First-principles data

As substituting for Si at the coincidence interface of Si-terminated CoSi2(111) with Ru(0001), one solute atom per 0.86 nm², matched at 7:13 surface cells, rotated by 5.2°, Ru strained by 2% and 2% by DFT-PBEsol (remark: not checked against measurements; an idealized interface, with no sites tried inside the Ru) -> segregation energy from a substitutional site in bulk CoSi2 (negative if bound) (most stable site) -0.23 eV
titanium carbosilicide [P63/mmc, hexagonal], substitutional Co impurity at the C site by PBEsol on r²SCAN geometries (remark: not checked against measurements) -> solution energy (against bulk Co and diamond) 4.32 eV
SiHOC(CH3)(CHC(CH3)(O))(ads) → SiOC(CH3)(CHC(CH3)(O))(ads) + H(ads) on Ir(111) by harmonic transition-state theory on rev-vdW-DF2 (remark: this method missed its lab check on barriers) -> log10 of the forward rate constant in s⁻¹ (200 °C) 9.7, log10 of the forward rate constant in s⁻¹ (300 °C) 10.3, log10 of the forward rate constant in s⁻¹ (400 °C) 10.7, log10 of the backward rate constant in s⁻¹ (300 °C, per site at unit coverages) 9.9
Ru(0001)-(2×2) with 0.25 ML of O in hcp sites, adsorbed product of the step Ru(dmbd)(CO)3 → Ru(dmbd)(CO)2* + CO* (dmbd = 2,3-dimethylbutadiene), surface coverage 0.99 nm⁻² by r²SCAN on r²SCAN+rVV10 geometries (remark: the product may have lower forms) -> work function with the adsorbate 4.51 eV